Q: What does r2SCAN+rVV10 give for tetragonal (P42/nmc) HfO2 with Mg on 3.12% of the cation sites, compensating vacancies on 1.56% of the O sites and uncompensated vacancies on 1.56% of the O sites (stress-free, one quasi-random Hf31MgO62 cell) (remark: not checked against measurements; the tetragonal cell is distorted, and is tetragonal only on average; the cell is held, and may deform if free)?
A: The mean high-frequency relative permittivity is 4.86.

Q: What does r2SCAN+rVV10 give for ZrO2:V,N (P21/c monoclinic) with 3.12% cation-site V and 1.56% anion-site N (0 GPa, Zr31VO63N quasirandom supercell, single configuration) (remark: not checked against measurements)?
A: The mean high-frequency relative permittivity is 4.99.

Task: estimate the DFT-r2SCAN result for polar orthorhombic (Pca21) ZrO2 with Eu on 6.25% of the cation sites and compensating vacancies on 1.56% of the O sites (stress-free, one quasi-random Zr30Eu2O63 cell) (remark: not checked against measurements).
Answer: mean high-frequency relative permittivity 4.96

Task: estimate the DFT-HSE06 result for monoclinic (P21/c) HfO2 with Se on 1.56% of the anion sites (stress-free, Hf32O63Se cell) (remark: not checked against measurements).
Answer: mean high-frequency relative permittivity 4.40

Task: estimate the DFT-HSE06 result for monoclinic (P21/c) HfO2 with Se on 3.12% of the anion sites (stress-free, Hf32O62Se2 cell) (remark: not checked against measurements).
Answer: mean high-frequency relative permittivity 4.52

Task: estimate the DFT (LDA) result for (Sr, Nb) co-doped monoclinic HfO2 (P21/c) with 6.25% Sr and 12.5% Nb on the cation sites (0 GPa, Hf26Nb4Sr2O64 quasirandom supercell, single configuration) (remark: not checked against measurements).
Answer: mean high-frequency relative permittivity 5.18

Task: estimate the DFT (LDA) result for polar o-Hf0.25Zr0.75O2 with 6.25% of the cations replaced by Si (0 GPa, Zr23Hf7Si2O64 quasirandom supercell, single configuration) (remark: not checked against measurements; a more distorted form of the stress-free polar phase is lower).
Answer: mean high-frequency relative permittivity 5.31

Task: estimate the r2SCAN+rVV10 result for tetragonal (P42/nmc) Hf0.5Zr0.5O2 with Ge on 3.12% of the cation sites and Ce on 3.12% of the cation sites (stress-free, one quasi-random Hf15Zr15GeCeO64 cell) (remark: not checked against measurements).
Answer: mean high-frequency relative permittivity 4.98

Task: estimate the DFT-HSE06 result for polar orthorhombic ZrO2 (space group Pca2_1) with 6.25% of the cations replaced by Y and 6.25% by V (0 GPa, Zr28Y2V2O64 quasirandom supercell, single configuration) (remark: not checked against measurements; the polar phase is strongly distorted).
Answer: mean high-frequency relative permittivity 4.70

Q: What does DFT-PBEsol give for the P21/c monoclinic phase of Hf0.5Zr0.5O2 with Eu dopants at 12.5% of cation sites and charge-neutralizing O vacancies at 3.12% of sites (0 GPa, Hf14Zr14Eu4O62 quasirandom supercell, single configuration) (remark: not checked against measurements)?
A: The mean high-frequency relative permittivity is 5.00.

Q: What does DFT (LDA) give for polar orthorhombic ZrO2 (space group Pca2_1) with 3.12% of the cations replaced by Al and 3.12% by V (0 GPa, Zr30AlVO64 quasirandom supercell, single configuration) (remark: not checked against measurements)?
A: The mean high-frequency relative permittivity is 5.59.

Task: estimate the DFT-PBEsol result for monoclinic (P21/c) HfO2 with La on 12.5% of the cation sites and compensating vacancies on 3.12% of the O sites, with the dopants filling adjacent cation planes in turn, normal to the polar phase's c axis (stress-free, Hf28La4O62 cell) (remark: not checked against measurements).
Answer: mean high-frequency relative permittivity 4.91

Task: estimate the r2SCAN+rVV10 result for (Ba, Mo) co-doped monoclinic ZrO2 (P21/c) with 3.12% Ba and 3.12% Mo on the cation sites (0 GPa, Zr30BaMoO64 quasirandom supercell, single configuration) (remark: not checked against measurements).
Answer: mean high-frequency relative permittivity 5.04